First-principles data

r2SCAN and r2SCAN+rVV10 predicts that orthorhombic Hg2MgS3 [Cmc21] (remark: signs depend on the cell's orientation) has an electrons' part of the Pockels coefficient (r33) of -2.90 pm/V, an electrons' part of the Pockels coefficient (r23) of 1.83 pm/V, an electrons' part of the Pockels coefficient (r42) of 1.80 pm/V, an electrons' part of the Pockels coefficient (r51) of 1.46 pm/V and an electrons' part of the Pockels coefficient (r13) of 1.49 pm/V.
DFT-r2SCAN predicts that YGa6 [P4/nbm] (remark: has imaginary modes; without LO-TO splitting) has a highest zone-center phonon of 262 cm⁻¹.
DFT-r2SCAN gives monoclinic NaZnSO4F [C2/c] a volume of 12 Å³ per atom.
r2SCAN + spin-orbit coupling gives hole transport in tetragonal TaN [I41md] (remark: The undoped crystal's own electrons and holes change the coefficient by 10 μV/K or more up to 10¹⁸ per cm³ at 600 K and up to 10¹⁹ at 900 K, and the second set's often at heavier doping and lower temperature too. Those values hang on the gap, and on giving electrons and holes the same relaxation time. r2SCAN usually makes a gap too narrow. HSE06 gives these bands a gap of 0.75 eV) a highest power factor over relaxation time (with a coefficient of at least 100 microvolt per K, 300 K) of 3.4 ×10¹⁰ W/(m K² s) and a highest power factor over relaxation time (with a coefficient of at least 100 microvolt per K, 600 K) of 12 ×10¹⁰ W/(m K² s).